First-principles data

r²SCAN predicts that a neutral missing fluorine atom (V_F) in scheelite-type SrZnF4 (F-rich) has a ΔE_f without atomic relaxation of 6.05 eV and a change in net magnetisation of 1 μ_B.
r²SCAN predicts that a neutral Zn vacancy in SrZn13 [Fm-3c] (site 8b at 0 0 0, Zn-rich) has a ΔE_f without atomic relaxation of 0.08 eV.
r²SCAN predicts that a neutral missing platinum atom (V_Pt) in TaPt9In2 [#123] (in the platinum-rich limit, 2e position at fractional coordinates 0, 0.5, 0.5) has a ΔE_f without atomic relaxation of 1.34 eV and a change in net magnetisation of 0.0 μ_B.
r²SCAN predicts that a neutral missing aluminum atom (V_Al) in CdAl4As4S [#160] (lattice site 3a (0 0 0.2), μ_Al at the Al-rich limit) has a ΔE_f without atomic relaxation of 4.65 eV and a change in net magnetisation of 3 μ_B.
r²SCAN predicts that a neutral Ga vacancy in Mn4Co11Ga5 [R-3m] (site 6c at 0 0 0.3, Ga-rich) (remark: ends as Co on Ga's site beside a vacancy of Co) has a ΔE_f without atomic relaxation of 3.62 eV and a change in net magnetisation of 3.9 μ_B.
r2SCAN+rVV10 gives a neutral missing selenium atom (V_Se) in TiSe5 [#63] (8f site at (0, 0.43, 0.65), Se-rich conditions) a ΔE_f without atomic relaxation of 1.47 eV and a change in net magnetisation of 0.0 μ_B.
r²SCAN gives a neutral missing oxygen atom (Va_O) in CuV2O6 [#2] (2i, frac. coords. 0.08 0.87 0.75, μ_O at the O-rich limit) a ΔE_f without atomic relaxation of 3.99 eV and a change in net magnetisation of -2 μ_B.
r²SCAN gives a neutral Si vacancy in ZrCoSi [Pnma] (Si-rich) a ΔE_f without atomic relaxation of 4.38 eV and a change in net magnetisation of -1.5 μ_B.
r²SCAN gives a neutral Ru vacancy in Sc3RuSi3 [Pnma] (Ru-rich) a ΔE_f without atomic relaxation of 3.16 eV and a change in net magnetisation of 0.0 μ_B.
r²SCAN predicts that a neutral missing arsenic atom (V_As) in CaAs2O6 [#162] (As-rich) has a ΔE_f without atomic relaxation of 12.61 eV and a change in net magnetisation of 1 μ_B.
r²SCAN predicts that a neutral missing silicon atom (V_Si) in B27 TiSi (Si-rich) has a ΔE_f without atomic relaxation of 3.00 eV.
r²SCAN predicts that a neutral missing tin atom (V_Sn) in NiZnSn [#216] (Sn-rich) has a ΔE_f without atomic relaxation of 2.83 eV and a change in net magnetisation of 0.0 μ_B.
r²SCAN gives a neutral Cr vacancy in CrP [Pnma] (Cr-rich) a ΔE_f without atomic relaxation of 2.12 eV and a change in net magnetisation of 2.7 μ_B.
r²SCAN predicts that a neutral Ge vacancy in La3Rh4Ge4 [Immm] (site 4i at 0 0 0.45, Ge-rich) has a ΔE_f without atomic relaxation of 2.36 eV and a change in net magnetisation of 0.0 μ_B.
r²SCAN predicts that a neutral missing strontium atom (V_Sr) in SrZn2Ge2 [#139] (Sr-rich) has a ΔE_f without atomic relaxation of 2.73 eV.
r²SCAN predicts that a neutral missing scandium atom (V_Sc) in Ba2ScO4 [#139] (Sc-rich) has a ΔE_f without atomic relaxation of 14.00 eV and a change in net magnetisation of 1 μ_B.
r²SCAN gives a neutral missing oxygen atom (V_O) in BiTeO4 [#5] (O-rich growth conditions, 4c site at fractional coordinates (0.07, 0.77, 0.41)) a ΔE_f without atomic relaxation of 3.28 eV and a change in net magnetisation of 0.0 μ_B.
r²SCAN gives a neutral missing cadmium atom (V_Cd) in Cu2CdGeSeS3 [#8] (Cd-rich) a ΔE_f without atomic relaxation of 2.26 eV and a change in net magnetisation of 0.0 μ_B.
r²SCAN predicts that a neutral Ba vacancy in Ba2AgGa3Al4 [P-4m2] (Ba-rich) has a ΔE_f without atomic relaxation of 3.46 eV and a change in net magnetisation of 0.0 μ_B.
r2SCAN+rVV10 predicts that a neutral missing carbon atom (V_C) in 1T-Ta2CS2 (C-rich) has a ΔE_f without atomic relaxation of 2.60 eV.
r2SCAN+rVV10 predicts that a neutral missing arsenic atom (V_As) in AsS2 [#4] (lattice site 2a (0.41 0.29 0.47), μ_As at the As-rich limit) has a ΔE_f without atomic relaxation of 3.30 eV and a change in net magnetisation of 1 μ_B.
r²SCAN predicts that a neutral missing arsenic atom (V_As) in chalcopyrite Ga2AsP (As-rich) has a ΔE_f without atomic relaxation of 4.21 eV and a change in net magnetisation of 1 μ_B.
r²SCAN gives a neutral missing beryllium atom (V_Be) in BeCdSn2P4 [#82] (Be-rich) a ΔE_f without atomic relaxation of 3.31 eV and a change in net magnetisation of 0.0 μ_B.
r²SCAN predicts that a neutral missing phosphorus atom (V_P) in RuP3O9 [#2] (2i, frac. coords. 0.24 0.31 0.23, μ_P at the P-rich limit) has a ΔE_f without atomic relaxation of 12.33 eV.